## Ga₄Pd₃Y₂ (Cmce, orthorhombic)
r²SCAN results
mean Bader basin volume (Y): 15.7 Å³
mean Bader basin volume (Pd): 20.7 Å³
mean Bader basin volume (Ga): 17.1 Å³

## ZnRu₃Y₄ (P4/mmm, tetragonal)
r²SCAN results
mean Bader basin volume (Y): 15.0 Å³
mean Bader basin volume (Ru): 26.5 Å³
mean Bader basin volume (Zn): 21.9 Å³

## CrTi₃P₆O₂₄ (R3, rhombohedral)
r²SCAN results
mean Bader basin volume (Cr): 6.0 Å³
mean Bader basin volume (Ti): 6.7 Å³
mean Bader basin volume (P): 2.8 Å³
mean Bader basin volume (O): 15.8 Å³

## Sc₂Si (P6̄2m, hexagonal)
r²SCAN results
mean Bader basin volume (Sc): 13.5 Å³
mean Bader basin volume (Si): 34.1 Å³

## IrYCaGe₂ (C2/m, monoclinic)
r²SCAN results
mean Bader basin volume (Ca): 14.2 Å³
mean Bader basin volume (Y): 15.8 Å³
mean Bader basin volume (Ir): 26.4 Å³
mean Bader basin volume (Ge): 24.7 Å³

## FeBiSr₂O₆ (P2₁/c, monoclinic)
r2SCAN+U results
mean Bader basin volume (Sr): 16.0 Å³
mean Bader basin volume (Bi): 12.2 Å³
mean Bader basin volume (Fe): 7.5 Å³
mean Bader basin volume (O): 13.5 Å³

## Zn₁₁Zr₉Sc₄ (Cmmm, orthorhombic)
r²SCAN results
mean Bader basin volume (Sc): 13.2 Å³
mean Bader basin volume (Zr): 18.1 Å³
mean Bader basin volume (Zn): 21.5 Å³

## HfEuSi₂O₇ (C2, monoclinic)
r²SCAN results
mean Bader basin volume (Eu): 18.0 Å³
mean Bader basin volume (Hf): 10.3 Å³
mean Bader basin volume (Si): 2.8 Å³
mean Bader basin volume (O): 15.2 Å³

## AlPdCe (P6̄2m, hexagonal)
r²SCAN results
mean Bader basin volume (Ce): 21.1 Å³
mean Bader basin volume (Pd): 26.9 Å³
mean Bader basin volume (Al): 15.2 Å³

## Sr2MgFeO6 (Fm-3m)
r2SCAN+U results
mean Bader basin volume (Sr): 15.3 Å³
mean Bader basin volume (Mg): 4.3 Å³
mean Bader basin volume (Fe): 6.0 Å³
mean Bader basin volume (O): 12.5 Å³

## La2RuAgN (P4/mmm)
r²SCAN results
mean Bader basin volume (La): 22.2 Å³
mean Bader basin volume (Ru): 23.5 Å³
mean Bader basin volume (Ag): 28.2 Å³
mean Bader basin volume (N): 11.5 Å³

## cubic VCsF₃
r2SCAN+U results
mean Bader basin volume (Cs): 28.2 Å³
mean Bader basin volume (V): 10.6 Å³
mean Bader basin volume (F): 13.3 Å³

## Mg6NiAg2 (P-62m)
r²SCAN results
mean Bader basin volume (Mg): 7.5 Å³
mean Bader basin volume (Ni): 41.5 Å³
mean Bader basin volume (Ag): 40.1 Å³

## MnBi₃O₆ (Cmc2₁, orthorhombic)
r2SCAN+U results
mean Bader basin volume (Bi): 18.7 Å³
mean Bader basin volume (Mn): 9.3 Å³
mean Bader basin volume (O): 14.0 Å³

## Pd₁₃Si₂ (P1̄, triclinic)
r²SCAN results
mean Bader basin volume (Pd): 15.5 Å³
mean Bader basin volume (Si): 9.3 Å³

## Al₆PtIr₅ (Cmmm, orthorhombic)
r²SCAN results
mean Bader basin volume (Ir): 23.0 Å³
mean Bader basin volume (Pt): 22.3 Å³
mean Bader basin volume (Al): 4.3 Å³